First-principles data

Formula  Case  Functional  Remark  Result
bimolecular surface reaction of Zn(C2H5)2 and MoO2I2 adsorbates to Zn(C2H5)2I and MoO2I adsorbates on the (110) face of molybdenum  -  rev-vdW-DF2  this method missed its lab check; only an estimate, as no saddle converged; a reactant or product has no intact minimum  transition-state energy relative to the separately adsorbed reactants 1.02 eV
reaction Ni(CH3CH(CH2)CH3)Cl* + H* → NiCl* + CH3CH(CH3)CH3* on Al/Ni-terminated NiAl(110)  -  RPBE//rev-vdW-DF2  -  transition-state energy relative to the separately adsorbed reactants 0.29 eV
the reaction Ru(EtCp)(dmpd)* + O* → Ru(cyclo[C(CHCH3)CHCHCHCH])(dmpd)* + OH* on Ru(0001) precovered with 7.5 O per nm²  1.59 nm² cell, dmpd: 2,4-dimethylpentadienyl  optB88-vdW//rev-vdW-DF2  the same calculation in rev-vdW-DF2 missed its lab check on clean surfaces' barriers; the barrier may be too high, as the path starts above the reactants' lowest state  transition-state energy relative to the separately adsorbed reactants 1.52 eV
reaction H2O* + O* → 2 OH* on Si-terminated C49-TiSi2(021) (axes a < c < b)  -  rev-vdW-DF2  this method missed its lab check  transition-state energy relative to the separately adsorbed reactants 0.04 eV
reaction of adsorbed NH3 with adsorbed F to give adsorbed NH2 and adsorbed HF on Ir(111) pre-covered with 7.8 F atoms per nm²  lateral cell area: 1.03 nm²  r2SCAN+rVV10//rev-vdW-DF2  the same calculation in rev-vdW-DF2 missed its lab check on clean surfaces' barriers; a lower path, on which other bonds change too, may exist  transition-state energy relative to the separately adsorbed reactants 1.94 eV; change in transition-state energy from the clean surface, with both energies relative to the gas -0.44 eV
Langmuir–Hinshelwood step cyclo[C(O)CHCHCHCHCHCHCH](a) + O(a) → cyclo[C(O)CCHCHCHCHCHCH](a) + OH(a) over Cu(111)  -  RPBE//rev-vdW-DF2  -  transition-state energy relative to the separately adsorbed reactants 1.02 eV
surface reaction MoO2Br2* + Si* → MoO2Br* + SiBr* on the Si-terminated Mo3Si(110) surface  -  rev-vdW-DF2  this method missed its lab check; the saddle has no imaginary mode on a rigid slab; the barrier may be too low, as DFT didn't follow the whole path  transition-state energy relative to the separately adsorbed reactants 1.00 eV
MoO2Cl2(a) + Si(a) → MoO2Cl(a) + SiCl(a) on tetragonal MoSi2(112) (Si-terminated)  -  r2SCAN+rVV10//rev-vdW-DF2  the same calculation in rev-vdW-DF2 missed its lab check; the surface itself rearranges  transition-state energy relative to the separately adsorbed reactants 0.57 eV
reaction Rh(acac)(cod)* + H* → Rh(cod)* + Hacac* on Rh(111) precovered with 10.2 H per nm²  1.57 nm² cell, Hacac: acetylacetone (enol), acac: acetylacetonate, cod: 1,5-cyclooctadiene  optB88-vdW//rev-vdW-DF2  the same calculation in rev-vdW-DF2 missed its lab check on clean surfaces' barriers; the barrier may be too low, as DFT didn't follow the whole path; DFT didn't follow the whole path  transition-state energy relative to the separately adsorbed reactants 1.26 eV
the reaction CH3NC* + O* → CH2NC* + OH* on W(110)  -  rev-vdW-DF2  this method missed its lab check  transition-state energy relative to the separately adsorbed reactants 1.78 eV
H2O* + I* -> HI* + OH* on Al/Rh-terminated RhAl (110)  -  optB88-vdW//rev-vdW-DF2  the same calculation in rev-vdW-DF2 missed its lab check  transition-state energy relative to the separately adsorbed reactants 1.22 eV
reaction Ni(tmeda)Cl2* + BH2* → Ni(tmeda)Cl* + BH2Cl* on Ni(111)  tmeda: tetramethylethylenediamine  RPBE//rev-vdW-DF2  the path may rise further; the barrier may be far too high, as the path may not begin at the reactant's lowest pose; only an estimate, as no saddle converged  transition-state energy relative to the separately adsorbed reactants 0.22 eV
the reaction Ta(NH)F3* + H* → Ta(NH)F2* + HF* on N-terminated ε-TaN(10-11)  -  RPBE//rev-vdW-DF2  only an estimate, as no saddle converged; a reactant or product has no intact minimum  transition-state energy relative to the separately adsorbed reactants 2.99 eV